## TaTiHf2Pb2BaKS12 in P-1
Meep, on r2SCAN with the gap of HSE06 results
wire-grid extinction ratio at 248 nm: 53.0 dB
wire-grid transmittance at 248 nm: 41 %

## La5Si3O13 in P63/m
Meep, on r2SCAN with the gap of HSE06 results
wire-grid extinction ratio at 248 nm: 0.3 dB
wire-grid transmittance at 248 nm: 99 %

## Mg4CuAg2Li5Ge4Te16 in P2
Meep, on r2SCAN with the gap of HSE06 results
wire-grid extinction ratio at 248 nm: 54.7 dB
wire-grid transmittance at 248 nm: 41 %

## Pt3CaS4 in Pm-3n
Meep, on r2SCAN+rVV10 results
wire-grid extinction ratio at 248 nm: 30.3 dB
wire-grid transmittance at 248 nm: 45 %

## BiCl3 in R-3c
Meep, on r2SCAN with the gap of HSE06 results
wire-grid extinction ratio at 248 nm: 27.7 dB
wire-grid transmittance at 248 nm: 47 %

## Pd6HfO8 in Fm-3m
Meep, on r2SCAN with the gap of HSE06 results
wire-grid extinction ratio at 248 nm: 24.8 dB
wire-grid transmittance at 248 nm: 45 %

## MgRu3B4 in P63/m
Meep, on r2SCAN results
wire-grid extinction ratio at 248 nm: 31.3 dB
wire-grid transmittance at 248 nm: 47 %

## AuTaHf in P4/nmm
Meep, on r2SCAN results
wire-grid extinction ratio at 248 nm: 34.7 dB
wire-grid transmittance at 248 nm: 45 %

## Ti2MgN3 in P-3m1
Meep, on r2SCAN results
wire-grid extinction ratio at 248 nm: 50.1 dB
wire-grid transmittance at 248 nm: 39 %

## CuBaSi2O6 in I4/mmm
Meep, on r2SCAN+U with the gap of HSE06 results
wire-grid extinction ratio at 248 nm: 2.7 dB
wire-grid transmittance at 248 nm: 85 %

## NbSe2 in R-3m
Meep, on r2SCAN+D4 results
wire-grid extinction ratio at 248 nm: 40.1 dB
wire-grid transmittance at 248 nm: 41 %

## RuMgB4 in Pbam
Meep, on r2SCAN results
wire-grid extinction ratio at 248 nm: 34.7 dB
wire-grid transmittance at 248 nm: 44 %

## Ti2InO5 in C2/m
Meep, on r2SCAN with the gap of HSE06 results
wire-grid extinction ratio at 248 nm: 33.6 dB
wire-grid transmittance at 248 nm: 43 %

## HgV2O6 in Pbcn
Meep, on r2SCAN+U with the gap of HSE06 results
wire-grid extinction ratio at 248 nm: 41.8 dB
wire-grid transmittance at 248 nm: 42 %

## MgCa4Sr5Te10 in P-1
Meep, on r2SCAN with the gap of HSE06 results
wire-grid extinction ratio at 248 nm: 44.2 dB
wire-grid transmittance at 248 nm: 40 %

## Sr2ZnReO6 in I4/m
Meep, on r2SCAN results
wire-grid extinction ratio at 248 nm: 13.9 dB
wire-grid transmittance at 248 nm: 45 %

## α-SnO in P4/nmm, gap: HSE06, wavelength: 248, period: 100, width: 30, height: 150
an index that was given by hand results
remark: with an index that was given by hand
wire-grid extinction ratio at 248 nm: 59.8 dB
wire-grid transmittance at 248 nm: 41 %
film's refractive index n at 248 nm: 2.79
film's extinction coefficient k at 248 nm: 1.63

## MgLi2SiTe4 in I-4
Meep, on r2SCAN with the gap of HSE06 results
wire-grid extinction ratio at 248 nm: 49.8 dB
wire-grid transmittance at 248 nm: 40 %

## SnBeLi2Te4 in I-42m
Meep, on r2SCAN+rVV10 with the gap of HSE06 results
wire-grid extinction ratio at 248 nm: 40.8 dB
wire-grid transmittance at 248 nm: 41 %

## TiCoN2 in I-42d
Meep, on r2SCAN with the gap of HSE06 results
wire-grid extinction ratio at 248 nm: 24.4 dB
wire-grid transmittance at 248 nm: 46 %